Ru(0001), with a quarter layer of O in hcp hollows (2×2), surface Ru atom (bonded to O and 9 Ru, and to Br of the adsorbate; 1.1 Å below the adsorbate-free surface's top heavy atom; one of 3 alike) beside reacted HBr (split into Br (on Ru) and H (on Ru)), coverage 0.99 per nm² by r²SCAN on r²SCAN+rVV10 geometries (remark: other products may be lower) => ground-state q_Bader(Ru) 0.30 e, net Bader charge of the core-ionized ruthenium atom, core-hole charge included -0.02 e
pristine RuAl (110) facet, surface Ru atom (bonded to 6 Al and 4 Ru, and to Cl and Mo of the adsorbate; 0.3 Å above the adsorbate-free surface's top heavy atom) beside intact adsorbed MoO2Cl2, surface concentration Γ = 1.00 nm⁻² by r²SCAN on r²SCAN+rVV10 geometries (remark: partly dissociated, with a bond stretched by over 18%; at best metastable, as a reacted form is lower) => ground-state q_Bader(Ru) -1.35 e, net Bader charge of the core-ionized ruthenium atom, core-hole charge included -1.25 e
niobium nitride (NbN) in P6̄m2, vacancy-mediated migration of Ru, substitutional on the N site, paired with V_N by r2SCAN => ruthenium Bader net charge in the minimum-energy state -1.27 e, magnetic moment of Ru in the lowest-energy state 0.0 Bohr magnetons, defect-induced volume change upon relaxation, lowest-energy state 14.5 Å3, shortest Ru-N distance in the lowest-energy state 2.24 Å, shortest Ru-Nb distance in the lowest-energy state 2.26 Å
rhodium (Rh) in Fm3̄m, vacancy-mediated migration of Ru, substitutional on the Rh site, paired with V_Rh by r2SCAN => q_Bader(Ru) at the transition state 0.38 e, local magnetic moment on Ru in the transition state 1.69 Bohr magnetons, defect relaxation volume in the saddle-point configuration -1.4 Å3, shortest Ru–Rh separation in the transition-state geometry 2.45 Å